Computed values

* Ga1 N1 (P6_3mc), recoiling N atom, wurtzite, coordinated by 4 Ga, 192-atom supercell at 0 K, recoil direction about 3° from [10-10] and 59° from the direction to a bonded neighbor, impact parameter 0.5 Å with the Ga atom 3.7 Å ahead: r²SCAN molecular dynamics peak displacement of the struck atom (11.9 eV recoil) 2.24 angstrom, peak displacement of the struck atom (14.3 eV recoil) 3.25 angstrom, peak displacement of the struck atom (17.2 eV recoil) 3.44 angstrom, peak displacement of the struck atom (18.8 eV recoil) 4.04 angstrom, peak displacement of the struck atom (20.6 eV recoil) 5.12 angstrom
* Hf1 O2, recoiling Hf atom, monoclinic baddeleyite, a < b < c, β = 99°, bonded to 7 O, 192-atom supercell at 0 K, recoil along [-1 0.71 -0.52], 22° from pointing at a bonded neighbour, impact parameter 0.8 Å to the O atom 4.9 Å ahead: r²SCAN molecular dynamics peak displacement of the struck atom (35.7 eV recoil) 2.85 angstrom
* Sb2Te3, recoiling Te atom, tetradymite structure, bonded to 3 Sb, 140-atom cell at 0 K, at r2SCAN+rVV10's lattice, kicked about 3° off the line of one of its bonds, towards that neighbour, 3° from pointing at a bonded neighbour, 53° from the c axis, on a line that passes 0.2 Å from the Sb atom 3.0 Å ahead: r²SCAN molecular dynamics peak displacement of the struck atom (32.6 eV recoil) 1.56 angstrom, peak displacement of the struck atom (35.7 eV recoil) 1.60 angstrom